First-principles data

TaWS4 [P-6m2], Nb substituting for W, 1 in 4
functional: r²SCAN+rVV10
DOS near E_F (about ±0.4 eV): 0.437 states/eV per atom